DFT results

formula; case; theory; remark; result
a-InGaZnO₄ cooled at a rate of 270 × 10¹² K/s; "O atom (bonded to 1 In and 2 Ga; 2.77 Å from the defect) at an O vacancy (charge 0; the missing O was bonded to 1 In, 1 Ga and 2 Zn; nearest metals Ga at 1.5 Å, In at 1.9 Å, Zn at 2.2 Å, Zn at 2.5 Å and In at 3.5 Å)"; HSE06 on r2SCAN geometries; "such values missed their lab check; a learned potential made the glass"; NQCC C_Q for ¹⁷O 6.32 MHz
amorphous SiO₂ with 4.1 OH per 100 Å² of surface; "tricarbonyl(trimethylenemethane)ruthenium adsorbed on a full inhibitor layer of tris(dimethylamino)(methyl)silane (bound by SiMe(NMe2)3 + H* → SiC5H15N2* + C2H7N; 1.4 per nm²), less one molecule per cell,, 1.45 nm² surface unit cell, gas-phase pressure of 10 Pa"; transition-state theory on ωB97M-V//r2SCAN+rVV10; "not checked against measurements; one patch of a glass that a learned potential made; the slab has a lower form; with estimated vibrations"; lg θeq for molecular adsorption at 250 °C, with no reactions considered -6.3